Calculated properties

Crystal, Symmetry, Functional, Remark, ΔHf [eV/atom]
chalcopyrite lithium gallium selenide, -, r2SCAN-L, doubtful: it includes the strain energy of another functional's geometry, -1.01
Mg4Bi2O, "I4/mmm, tetragonal", DFT-LDA, doubtful: it includes the strain energy of another functional's geometry, -0.99